DFT results

At the GGA-PBEsol level, Sn on the Bi site (Sn_Bi) in ordered Cs0.5K0.5PbBi [Cm, monoclinic] (substitution level 1/12) (remark: doubtful: this method may have relaxed the cell to another structure than the given one) shows an energy of substitution of 0.3 eV.
According to r2SCAN+rVV10+SOC, I on the Te site (I_Te) in LaAgSeTe [P21/c, monoclinic] (substitution level 1/8) (remark: doubtful: it includes the strain energy of another functional's geometry) has an energy of substitution of 0.5 eV.
At the SCAN+rVV10 level, Te on the S site (Te_S) (site 2 of 3) in ordered WS1.5Se0.5 [P1, triclinic] (substitution level 1/18) (remark: doubtful: it includes the strain energy of another functional's geometry) shows an energy of substitution of 1.5 eV.
At the r²SCAN level, Sr substituting for K in KNaC2 [Pnma] (1 in 8) shows an energy of substitution of 0.6 eV.
At the r2SCAN+SOC level, Nb on the Al site (Nb_Al) in B2 RuAl (substitution level 1/16) shows an energy of substitution of -0.2 eV.
According to r²SCAN, Sb on the Zn site (Sb_Zn) in Ba2ZnBi2 [C2/c, monoclinic] (substitution level 1/6) has an energy of substitution of 1.6 eV.
At the DFT-LDA level, P on the S site (P_S) (site 2 of 4) in Mo3SnS4Se4 [P3m1, trigonal] (substitution level 1/12) (remark: doubtful: it includes the strain energy of another functional's geometry) shows an energy of substitution of 1.5 eV.
According to PET-OMat-S (machine-learned potential), Pb on the Ga site (Pb_Ga) in ordered In0.5Ga0.5S0.5Se0.5 [C2/m, monoclinic] (substitution level 1/6) (remark: doubtful: it includes the strain energy of another functional's geometry) has an energy of substitution of 0.9 eV.
At the r²SCAN level, Br substituting for Se (site 5 of 5) in ZrPt3Se5Te3 [P3m1] (1 in 15) (remark: doubtful: it includes the strain energy of another functional's geometry) shows an energy of substitution of -0.1 eV.
At the BEEF-vdW level, N substituting for S (site 1 of 3) in HfSnS3Se [P-1] (1 in 12) (remark: doubtful: it includes the strain energy of another functional's geometry) shows an energy of substitution of 2.9 eV.
At the GGA-PBEsol level, Pb on the Sb site (Pb_Sb) in ordered SrPd2P1.5Sb0.5 [P-4m2, tetragonal] (substitution level 1/4) shows an energy of substitution of 0.8 eV.
At the GAM level, N substituting for O (site 1 of 2) in SrZnO2 [Pna21] (1 in 16) (remark: doubtful: it includes the strain energy of another functional's geometry) shows an energy of substitution of 5.9 eV.
At the HSE level, Cd on the Sn site (Cd_Sn) (5-fold site) in Ba2Ag4InSn3 [C222, orthorhombic] (substitution level 1/9) shows an energy of substitution of 0.4 eV.
At the PET-OMat-S (machine-learned potential) level, Li on the Mg site (Li_Mg) in MgScZnIn [F-43m, cubic] (substitution level 1/8) shows an energy of substitution of -0.5 eV.
At the r2SCAN+rVV10+SOC level, La on the Y site (La_Y) in Y2RuNi [P4/mmm, tetragonal] (substitution level 1/16) shows an energy of substitution of 0.5 eV.
According to MS-B86bl, Sn on the Ge site (Sn_Ge) (site 2 of 2) in BeZnGe2N4 [I-4, tetragonal] (substitution level 1/10) (remark: doubtful: it includes the strain energy of another functional's geometry) has an energy of substitution of 1.2 eV.